First-principles data

K2TeO4 (potassium tellurate(VI)) (P21/c) by G₀W₀@r2SCAN, before the exciton -> calculated G0W0 band gap without excitonic effects 5.22 eV
ScGaO3 (C2/m) by G₀W₀@r2SCAN, before the exciton -> calculated G0W0 band gap without excitonic effects 6.05 eV
ordered Ga0.75Al0.25N (Pm) by G₀W₀@r2SCAN, before the exciton -> calculated G0W0 band gap without excitonic effects 4.11 eV
cristobalite-type boron orthophosphate by G₀W₀@r2SCAN, before the exciton -> calculated G0W0 band gap without excitonic effects 11.34 eV
Li2CdGeS4 (Pmn21) by G₀W₀@r2SCAN, before the exciton -> calculated G0W0 band gap without excitonic effects 4.13 eV
chalcopyrite magnesium silicon diphosphide by G₀W₀@r2SCAN, before the exciton -> calculated G0W0 band gap without excitonic effects 2.31 eV
Ra2DyNbO6 (Fm-3m) by G₀W₀@r2SCAN, before the exciton (remark: 4f levels left out) -> calculated G0W0 band gap without excitonic effects 4.85 eV
ordered Mg0.25Hg0.75S (I-42m) by G₀W₀@r2SCAN, before the exciton -> calculated G0W0 band gap without excitonic effects 1.45 eV
La3InO6 (Cmc21) by G₀W₀@r2SCAN, before the exciton -> calculated G0W0 band gap without excitonic effects 4.68 eV
KPbBP2O8 (Cc) by G₀W₀@r2SCAN, before the exciton -> calculated G0W0 band gap without excitonic effects 7.62 eV
MgAl2GeN4 (I-42m) by G₀W₀@r2SCAN, before the exciton -> calculated G0W0 band gap without excitonic effects 5.37 eV
Ba4Zr3O10 (I4/mmm) by G₀W₀@r2SCAN, before the exciton -> calculated G0W0 band gap without excitonic effects 5.22 eV